| Crystal | Space group | System | Theory | Remark | Result |
|---|---|---|---|---|---|
| ZnSe (zinc selenide) | - | (111) in-plane biaxial strain of +2% | DFT (PBE) | - | energy difference ΔE with respect to the unstrained lattice 6.983 meV/atom; average in-plane stress (tensile positive) 2.267 GPa |
| A15 niobium-tin | Pm-3n, No. 223 | (001) in-plane biaxial strain of +1% | DFT (r2SCAN) | doubtful | energy difference ΔE with respect to the unstrained lattice -1.412 meV/atom |